First-principles data

[HSE06] InGaAl4Sb2As4 (Cm): E_mix (ref. InGaAl4Sb6 and InGaAl4As6, both Cm) = 25.73 meV/atom